Computed values

Compound & Symmetry & Functional & avg. NN distance at the Ag site (12 neighbors) [Å] \\
\hline
AlAg2Cu5 & #12 & GGA-PBEsol & 2.645 \\
VAg4 & #12 & GGA-PBEsol & 2.847 \\
Au4Ag2Li3 & #12 & GGA-PBEsol & 2.822 \\
PdAgCu3 & #15 & r²SCAN & 2.680 \\
Pd4CuAg & C2/m & r²SCAN & 2.772 \\
Cu4AgAl & C2/m & GGA-PBEsol & 2.642 \\